[r2SCAN] MgRhGa4 (Pmma): real permittivity ε′ at 633 nm = 4.4, ε_2 at 633 nm = 37
[r2SCAN] Sr2PdCuAl4 (Amm2): real permittivity ε′ at 633 nm = -2.8, ε_2 at 633 nm = 10
[r2SCAN] TaV5C4 (C2/m): real permittivity ε′ at 633 nm = 2.7, ε_2 at 633 nm = 21
[r2SCAN] NbCu2 (P6/mmm): real permittivity ε′ at 633 nm = -3.7, ε_2 at 633 nm = 41
[r2SCAN] CaSc4Au5 (P4/mmm): real permittivity ε′ at 633 nm = -3.5, ε_2 at 633 nm = 6.2
[r2SCAN] AcHg2Al2 (P4/nmm): real permittivity ε′ at 633 nm = 0.61, ε_2 at 633 nm = 27
[r²SCAN+rVV10] Ba2ZnN (Pnma): real permittivity ε′ at 633 nm = 3.6, ε_2 at 633 nm = 6.6
[r2SCAN] IrPt3 (R-3m): real permittivity ε′ at 633 nm = -26, ε_2 at 633 nm = 26
[r2SCAN] MnNiRh4Ga2 (P4/mmm): real permittivity ε′ at 633 nm = 2.0, ε_2 at 633 nm = 25
[r2SCAN] Mg5Sn6 (C2/m): real permittivity ε′ at 633 nm = 1.6, ε_2 at 633 nm = 24
[r²SCAN+rVV10] Ba2SiS (Cmcm): real permittivity ε′ at 633 nm = 6.2, ε_2 at 633 nm = 4.4
[r2SCAN] FeNiPt4 (Cmmm): real permittivity ε′ at 633 nm = -15, ε_2 at 633 nm = 31